Computed values

Formula & Symmetry & Functional & Result \\
\hline
Ag$_4$ZrSc & P4/mmm, #123 & r²SCAN & scandium 3d occupation number per atom 1.9; E$_F$-referenced center of mass of the occupied Sc 3d partial DOS -2.06 eV; zirconium 4d occupation number per atom 3.2; E$_F$-referenced center of mass of the occupied Zr 4d partial DOS -2.04 eV; silver 4d occupation number per atom 9.7; E$_F$-referenced center of mass of the occupied Ag 4d partial DOS -5.36 eV \\
NiIr6Ga5 & Immm & r²SCAN & gallium 4p occupation number per atom 2.2; E$_F$-referenced center of mass of the occupied Ga 4p partial DOS -5.48 eV \\
PaAcCa$_2$Sb$_4$ & P2/m, #10 & r2SCAN+rVV10 & antimony 5s occupation number per atom 1.6; Sb 5s-band center vs. VBM (occupied states) -8.48 eV; antimony 5p occupation number per atom 4.0; Sb 5p-band center vs. VBM (occupied states) -1.64 eV \\
CuY$_2$La & P4/mmm, #123 & r²SCAN & copper 3d occupation number per atom 9.7; E$_F$-referenced center of mass of the occupied Cu 3d partial DOS -3.22 eV \\
Al$_9$Ga$_2$Zn & P4/mmm, #123 & r²SCAN & zinc 3d occupation number per atom 9.9; E$_F$-referenced center of mass of the occupied Zn 3d partial DOS -7.98 eV; gallium 4s occupation number per atom 1.1; E$_F$-referenced center of mass of the occupied Ga 4s partial DOS -5.96 eV; gallium 4p occupation number per atom 2.2; E$_F$-referenced center of mass of the occupied Ga 4p partial DOS -4.42 eV \\
MnNiZnTe$_3$ & P2$_1$/m, #11 & r2SCAN+rVV10 & tellurium 5s occupation number per atom 1.9; E$_F$-referenced center of mass of the occupied Te 5s partial DOS -11.45 eV; tellurium 5p occupation number per atom 4.6; E$_F$-referenced center of mass of the occupied Te 5p partial DOS -3.02 eV \\
NiCo3As3S5 & R3 & r²SCAN & arsenic 4p occupation number per atom 3.3; E$_F$-referenced center of mass of the occupied As 4p partial DOS -4.18 eV; sulfur 3p occupation number per atom 4.4; E$_F$-referenced center of mass of the occupied S 3p partial DOS -5.03 eV \\
Zr$_5$Hf & P6/mmm, #191 & r²SCAN & hafnium 5d occupation number per atom 2.8; E$_F$-referenced center of mass of the occupied Hf 5d partial DOS -1.67 eV; zirconium 4d occupation number per atom 3.2; E$_F$-referenced center of mass of the occupied Zr 4d partial DOS -1.55 eV \\
orthorhombic C5H9ErN2O8 & C2221 & r2SCAN+rVV10 & nitrogen 2p occupation number per atom 4.1; N 2p-band center vs. VBM (occupied states) -5.20 eV; hydrogen 1s occupation number per atom 0.7; H 1s-band center vs. VBM (occupied states) -5.92 eV; erbium 5d occupation number per atom 1.2; Er 5d-band center vs. VBM (occupied states) -3.99 eV \\
Y$_4$PNSe$_2$ & P2/m, #10 & r²SCAN & selenium 4p occupation number per atom 4.7; E$_F$-referenced center of mass of the occupied Se 4p partial DOS -4.45 eV \\
Pu$_3$Ba$_4$LiO$_{12}$ & C2/m, #12 & r2SCAN+U & oxygen 2p occupation number per atom 4.8; O 2p-band center vs. VBM (occupied states) -2.80 eV \\
Sn3S4 & R-3m & r2SCAN+rVV10 & tin 5s occupation number per atom 1.6; E$_F$-referenced center of mass of the occupied Sn 5s partial DOS -6.40 eV; tin 5p occupation number per atom 1.8; sulfur 3p occupation number per atom 4.5; E$_F$-referenced center of mass of the occupied S 3p partial DOS -3.78 eV \\
ScNbH4 & P4/mmm & r²SCAN & scandium 3d occupation number per atom 1.9; E$_F$-referenced center of mass of the occupied Sc 3d partial DOS -3.31 eV; niobium 4d occupation number per atom 4.4; E$_F$-referenced center of mass of the occupied Nb 4d partial DOS -3.17 eV; hydrogen 1s occupation number per atom 1.1; E$_F$-referenced center of mass of the occupied H 1s partial DOS -6.37 eV \\
TbLiO$_2$ & Pnma, #62 & r²SCAN & terbium 5d occupation number per atom 1.3; Tb 5d-band center vs. VBM (occupied states) -1.84 eV; oxygen 2p occupation number per atom 5.0; O 2p-band center vs. VBM (occupied states) -1.20 eV \\
Pt$_2$Co & Cm, #8 & r²SCAN & cobalt 3d occupation number per atom 7.6; E$_F$-referenced center of mass of the occupied Co 3d partial DOS -2.95 eV; platinum 5d occupation number per atom 9.0; E$_F$-referenced center of mass of the occupied Pt 5d partial DOS -3.74 eV \\
LaIr2Sn2 & P4/nmm & r²SCAN & lanthanum 5d occupation number per atom 2.0; E$_F$-referenced center of mass of the occupied La 5d partial DOS -2.51 eV; lanthanum 4f occupation number per atom 0.2; E$_F$-referenced center of mass of the occupied La 4f partial DOS -1.71 eV; iridium 5d occupation number per atom 8.2; E$_F$-referenced center of mass of the occupied Ir 5d partial DOS -2.58 eV \\
C$_{32}$H$_{26}$N$_2$O$_2$S$_4$ & P-1, #2 & r2SCAN+rVV10 & nitrogen 2p occupation number per atom 3.0; N 2p-band center vs. VBM (occupied states) -6.77 eV; sulfur 3p occupation number per atom 4.0; S 3p-band center vs. VBM (occupied states) -3.31 eV \\
Ga$_5$Au$_4$Y$_2$ & Fmmm, #69 & r²SCAN & yttrium 4d occupation number per atom 2.1; E$_F$-referenced center of mass of the occupied Y 4d partial DOS -2.90 eV; gold 5d occupation number per atom 9.6; E$_F$-referenced center of mass of the occupied Au 5d partial DOS -5.46 eV; gallium 4s occupation number per atom 1.1; E$_F$-referenced center of mass of the occupied Ga 4s partial DOS -7.16 eV \\
CuPd$_2$Ge$_4$ & R-3m, #166 & r²SCAN & palladium 4d occupation number per atom 9.2; E$_F$-referenced center of mass of the occupied Pd 4d partial DOS -4.02 eV; copper 3d occupation number per atom 9.7; E$_F$-referenced center of mass of the occupied Cu 3d partial DOS -3.57 eV; germanium 4s occupation number per atom 1.5; E$_F$-referenced center of mass of the occupied Ge 4s partial DOS -8.47 eV \\
Pt$_3$Ni$_6$La$_2$Ca & R-3m, #166 & r²SCAN & lanthanum 5d occupation number per atom 2.5; E$_F$-referenced center of mass of the occupied La 5d partial DOS -2.92 eV; lanthanum 4f occupation number per atom 0.3; E$_F$-referenced center of mass of the occupied La 4f partial DOS -2.05 eV; nickel 3d occupation number per atom 8.8; E$_F$-referenced center of mass of the occupied Ni 3d partial DOS -1.79 eV \\
GaCuY$_2$ & Fm-3m, #225 & r²SCAN & gallium 4p occupation number per atom 2.7; E$_F$-referenced center of mass of the occupied Ga 4p partial DOS -1.85 eV \\
BaCaTi2N4 & P4mm & r²SCAN & barium 5p occupation number per atom 5.9; Ba 5p-band center vs. VBM (occupied states) -11.51 eV; titanium 3d occupation number per atom 2.3; Ti 3d-band center vs. VBM (occupied states) -2.71 eV; nitrogen 2p occupation number per atom 4.4; N 2p-band center vs. VBM (occupied states) -2.16 eV \\
LiFeI4 & P-42c & r2SCAN+U+rVV10 & iron 3d occupation number per atom 6.1; Fe 3d-band center vs. VBM (occupied states) -5.48 eV; iodine 5p occupation number per atom 5.4; I 5p-band center vs. VBM (occupied states) -1.38 eV \\
RhPd4Cu5 & P4/mmm & r²SCAN & rhodium 4d occupation number per atom 8.4; E$_F$-referenced center of mass of the occupied Rh 4d partial DOS -2.48 eV; palladium 4d occupation number per atom 9.5; E$_F$-referenced center of mass of the occupied Pd 4d partial DOS -2.51 eV; copper 3d occupation number per atom 9.7; E$_F$-referenced center of mass of the occupied Cu 3d partial DOS -2.18 eV \\